DFT results

| crystal | space group | method | result |
|---|---|---|---|
| As1 Ir1 Te1 | P2<sub>1</sub>3, #198 | r²SCAN | magnetic moment 0.0 μ_B/atom |
| Ag1 Au3 O6 | P1, #1 | r2SCAN+rVV10 | cell volume per atom 13 A^3/atom |
| Ba1 Se2 | C2/c, #15 | HSE06 | theoretical VBM–CBM gap 1.6 eV |
| Na6 Sb1 Sn1 | P3m1, #156 | r²SCAN | E<sub>form</sub> -0.4 eV per atom |